Task: estimate the rev-vdW-DF2 result for the reaction CHC* + O* → C2* + OH* on the Rh(100) surface.
Answer: stretched C-H bond length in the TS geometry (bond breaking) 1.35 Å, d_TS(H-O), forming bond 1.28 Å, ν‡ (magnitude of the imaginary frequency, fixed slab) 1471 cm⁻¹, transition-state net Bader charge of the adsorbate -1.12 e and ZPE correction to E_a,fwd -0.10 eV

Task: estimate the rev-vdW-DF2 result for the reaction (CH3)2NNH2* → CH3N(CH2)NH2* + H* on Ir(111) precovered with 2.5 Me-amd per nm² (1.61 nm² cell, Me-amd: N,N'-dimethylacetamidinate).
Answer: stretched C-H bond length in the TS geometry (bond breaking) 1.53 Å, ν‡ (magnitude of the imaginary frequency, fixed slab) 725 cm⁻¹, transition-state net Bader charge of the adsorbate 0.24 e and ZPE correction to E_a,fwd -0.13 eV